We ran DFT (r2SCAN) on Zr segregant at the Σ11 (113)[1$\bar{1}$0] STGB in fcc Al (energetically preferred site, 0.93 nm² of boundary area per solute atom) (remark: may depend on the cell's size) and found that its distance from the Zr solute to the nearest Al atom is 2.87 angstrom, its Bader partial charge of the Zr impurity atom is 0.87 e and its Voronoi volume of the Zr solute is 17.5 Å^3.